First-principles data

crystal & symmetry & case & theory & result \\
\hline
Ge$_3$Si & #26 & - & hybrid DFT (HSE06) & lattice parameter a 3.956 Å; unit-cell edge length b 6.843 Å; lattice constant c 6.524 Å; mass per unit volume 4.625 g/cm3; average nearest-neighbor distance ⟨d$_{NN}$⟩ 2.411 Å; smallest separation between two non-hydrogen atoms 2.397 Å \\
Sn$_3$Ge$_2$Si$_7$ & #8 & Al-on-Sn substitution (next to 3 Si and 1 Sn), 16.7% Al-doped & DFT (r2SCAN) & lattice parameter a 13.44 Å; unit-cell edge length b 3.972 Å; lattice constant c 11.60 Å; mean dopant–neighbour distance over the 4 closest atoms 2.506 Å; change in average atomic volume -1.687 % \\
magnesium oxalate & #14 & Li-on-Mg substitution, on 1 of 4 sublattice sites & hybrid DFT (HSE06) & lattice parameter a 5.409 Å; unit-cell edge length b 5.173 Å; lattice constant c 6.174 Å; mean dopant–neighbour distance over the 6 closest atoms 2.223 Å; change in average atomic volume 3.258 % \\
HfZr$_2$ & #189 & - & DFT (r2SCAN) & lattice parameter a 5.593 Å; lattice constant c 5.121 Å \\
Ga$_2$Al$_3$P$_5$ & #160 & - & hybrid DFT (HSE06) & lattice parameter a 3.865 Å; lattice constant c 47.33 Å; mass per unit volume 3.054 g/cm3; average nearest-neighbor distance ⟨d$_{NN}$⟩ 2.365 Å; shortest interatomic distance 2.363 Å \\
GaAl$_6$P$_7$ & #146 & - & DFT (r2SCAN) & lattice parameter a 10.23 Å; lattice constant c 9.474 Å \\
MnNiCu$_2$ & #139 & Fe-on-Mn substitution, on 1 of 9 sublattice sites & DFT (r2SCAN) & lattice parameter a 3.537 Å; lattice constant c 7.515 Å; mean dopant–neighbour distance over the 12 closest atoms 2.533 Å; change in average atomic volume -0.410 % \\
Ta$_2$Nb$_2$C$_3$ & #166 & - & DFT (r2SCAN) & lattice parameter a 3.132 Å; lattice constant c 30.66 Å; mass per unit volume 11.16 g/cm3; average nearest-neighbor distance ⟨d$_{NN}$⟩ 2.193 Å; shortest interatomic distance 2.162 Å \\